| Crystal | Space group | Case | Method | Remark | Result |
|---|---|---|---|---|---|
| Al<sub>2</sub>RhTa | P4/mmm, no. 123 | (110) slab, film 4.1 angstroms in thickness | r²SCAN | - | mean nearest-neighbor separation 2.558 angstrom; slab thickness d between the centres of the outermost atoms 2.172 angstrom; minimum atomic pair distance r<sub>min</sub> 2.509 angstrom |
| HgCe | Pm-3m, no. 221 | (110) slab, film 8.0 angstroms in thickness | PBEsol | - | mean nearest-neighbor separation 3.196 angstrom; slab thickness d between the centres of the outermost atoms 5.223 angstrom; minimum atomic pair distance r<sub>min</sub> 3.178 angstrom |
| Sc<sub>4</sub>GeO<sub>8</sub> | C2/m, no. 12 | (100) slab, film 5.0 angstroms in thickness | HSE06 | - | mean nearest-neighbor separation 1.942 angstrom; slab thickness d between the centres of the outermost atoms 4.537 angstrom; minimum atomic pair distance r<sub>min</sub> 1.897 angstrom |
| AgSbTe<sub>2</sub> | Fd-3m, no. 227 | (110) slab, film 15.0 angstroms in thickness | r²SCAN | - | mean nearest-neighbor separation 2.922 angstrom; slab thickness d between the centres of the outermost atoms 12.21 angstrom; minimum atomic pair distance r<sub>min</sub> 2.850 angstrom |
| AlSc<sub>4</sub>YN<sub>6</sub> | C2/m, no. 12 | (100) slab, film 4.7 angstroms in thickness | r²SCAN | - | mean nearest-neighbor separation 2.120 angstrom; slab thickness d between the centres of the outermost atoms 2.978 angstrom; minimum atomic pair distance r<sub>min</sub> 2.062 angstrom |
| Ir<sub>4</sub>Ti<sub>4</sub>Zr<sub>5</sub> | I4/m, no. 87 | (101) slab, film 4.0 angstroms in thickness | r²SCAN | - | mean nearest-neighbor separation 2.554 angstrom; slab thickness d between the centres of the outermost atoms 3.131 angstrom; minimum atomic pair distance r<sub>min</sub> 2.354 angstrom |
| TiTaNb2C3 | R3m | (11-20) surface, 4.7 Å film | r²SCAN | - | mean nearest-neighbor separation 2.047 angstrom; slab thickness d between the centres of the outermost atoms 3.079 angstrom; minimum atomic pair distance r<sub>min</sub> 1.989 angstrom |
| Ni<sub>7</sub>Ti<sub>6</sub> | R-3m, no. 166 | (10-11) slab, film 12.1 angstroms in thickness | r²SCAN | - | mean nearest-neighbor separation 2.453 angstrom; slab thickness d between the centres of the outermost atoms 11.48 angstrom; minimum atomic pair distance r<sub>min</sub> 2.341 angstrom |
| Al<sub>5</sub>PAsSb<sub>3</sub> | Imm2, no. 44 | (010) slab, film 6.3 angstroms in thickness | HSE06 | - | mean nearest-neighbor separation 2.526 angstrom; slab thickness d between the centres of the outermost atoms 4.871 angstrom; minimum atomic pair distance r<sub>min</sub> 2.359 angstrom |
| Cu<sub>2</sub>Te | Cmcm, no. 63 | atomically thin sheet, N = 2 layers | r2SCAN+D3(BJ) | - | mean nearest-neighbor separation 2.531 angstrom; thickness d from the bottommost to the topmost atom 13.55 angstrom; avg. interlayer spacing 8.095 angstrom |
| Li3LaAs2 | - | (10-10) film, about 11 Å thick, with Na for the outermost Li | PBEsol | - | mean nearest-neighbor separation 2.668 angstrom; thickness d from the bottommost to the topmost atom 11.24 angstrom; nearest-neighbour separation between a substitutional atom and the host film 2.790 angstrom |
| MoTa<sub>2</sub> | I4/mmm, no. 139 | (110) slab, film 4.5 angstroms in thickness | r²SCAN | - | mean nearest-neighbor separation 2.602 angstrom; slab thickness d between the centres of the outermost atoms 2.157 angstrom; minimum atomic pair distance r<sub>min</sub> 2.602 angstrom |
| GaPtSi | P4/nmm, no. 129 | (101) slab, film 10.1 angstroms in thickness | r²SCAN | - | mean nearest-neighbor separation 2.478 angstrom; slab thickness d between the centres of the outermost atoms 8.346 angstrom; minimum atomic pair distance r<sub>min</sub> 2.418 angstrom |
| Al<sub>4</sub>GaAs<sub>2</sub>Sb<sub>3</sub> | I-4m2, no. 119 | (100) slab, film 6.3 angstroms in thickness | HSE06 | - | mean nearest-neighbor separation 2.557 angstrom; slab thickness d between the centres of the outermost atoms 4.861 angstrom; minimum atomic pair distance r<sub>min</sub> 2.451 angstrom |
| Zn<sub>5</sub>S<sub>4</sub>Te | I-4, no. 82 | (100) slab, film 13.0 angstroms in thickness | HSE06 | - | mean nearest-neighbor separation 2.295 angstrom; slab thickness d between the centres of the outermost atoms 12.62 angstrom; minimum atomic pair distance r<sub>min</sub> 2.138 angstrom |
| Pb2STe | R3m | (11-20) surface, 6.4 Å film | HSE06 | - | mean nearest-neighbor separation 2.783 angstrom; slab thickness d between the centres of the outermost atoms 4.590 angstrom; minimum atomic pair distance r<sub>min</sub> 2.616 angstrom |
| BiCaO<sub>2</sub>I | I4mm, no. 107 | (100) slab, film 4.0 angstroms in thickness | HSE06 | - | mean nearest-neighbor separation 2.352 angstrom; slab thickness d between the centres of the outermost atoms 4.285 angstrom; minimum atomic pair distance r<sub>min</sub> 2.021 angstrom |
| L10 RhV | - | (101) slab, film 10.8 angstroms in thickness | r²SCAN | - | mean nearest-neighbor separation 2.514 angstrom; slab thickness d between the centres of the outermost atoms 8.858 angstrom; minimum atomic pair distance r<sub>min</sub> 2.490 angstrom |
| AgYLaMg | P4mm, no. 99 | (110) slab, film 5.3 angstroms in thickness | r²SCAN | - | mean nearest-neighbor separation 3.041 angstrom; slab thickness d between the centres of the outermost atoms 3.531 angstrom; minimum atomic pair distance r<sub>min</sub> 2.868 angstrom |
| Fe<sub>6</sub>Nb<sub>7</sub> | R-3m, no. 166 | (10-11) slab, film 8.4 angstroms in thickness | r²SCAN | - | mean nearest-neighbor separation 2.592 angstrom; slab thickness d between the centres of the outermost atoms 7.858 angstrom; minimum atomic pair distance r<sub>min</sub> 2.403 angstrom |
| In<sub>2</sub>MgSe<sub>4</sub> | I-42m, no. 121 | (101) slab, film 5.2 angstroms in thickness | HSE06 | - | mean nearest-neighbor separation 2.583 angstrom; slab thickness d between the centres of the outermost atoms 3.669 angstrom; minimum atomic pair distance r<sub>min</sub> 2.559 angstrom |
| Mg2MnSe3 | Imm2 | (100) surface, 8.4 Å film | HSE06 | not the ground state | mean nearest-neighbor separation 2.510 angstrom; slab thickness d between the centres of the outermost atoms 6.625 angstrom; minimum atomic pair distance r<sub>min</sub> 2.484 angstrom |
| CuBiO2 | C2/m | (010) surface, 3.6 Å film | HSE06 | - | mean nearest-neighbor separation 1.871 angstrom; slab thickness d between the centres of the outermost atoms 1.327 angstrom; minimum atomic pair distance r<sub>min</sub> 1.799 angstrom |
| Ga<sub>5</sub>NAs<sub>4</sub> | Imm2, no. 44 | (100) slab, film 3.8 angstroms in thickness | r²SCAN | - | mean nearest-neighbor separation 2.179 angstrom; slab thickness d between the centres of the outermost atoms 3.157 angstrom; minimum atomic pair distance r<sub>min</sub> 1.851 angstrom |